DFT results

Formula & Space group & Method & Remark & Hole conductivity effective mass (directional harmonic mean) [m_e] \\
\hline
barium chromate & Cmcm, #63 & v2-sregTM & doubtful & 6.937 \\